Calculated properties

formula, symmetry, case, functional, mean surface energy [J/m²], mean tensile surface stress averaged over directions [N/m]
Zr6TiBi2, P-62m, "(0001) surface, ending in Zr3Bi2 over Zr3Ti and, on the other side, ending in Zr3Ti over Zr3Bi2", r2SCAN meta-GGA, 1.71, 1.2